Simulation summary

SevenNet-0 (machine-learned potential) gives SrCo2Pb2 in I4/mmm (on the lattice of SrCo2Sn2) (remark: doubtful: it relaxed to a cell whose proportions differ from the given one's by over 8%) a wavenumber of the lowest-lying optical phonon at the Brillouin zone centre (negative if imaginary) of -63.95 1/cm.

sX-LDA gives ZrSn$_{2}$S$_{5}$Se in No. 156 (-0.8% (0001) biaxial strain) an atomic volume of 22.5 Å³/atom.

HSE06 predicts that SrPdZn$_{3}$ in No. 107 has a formation energy of -0.42 eV per atom.

Stillinger-Weber (force field) gives Hg5SeTe4 in R3m a wavenumber of the lowest-lying optical phonon at the Brillouin zone centre (negative if imaginary) of 21.88 1/cm.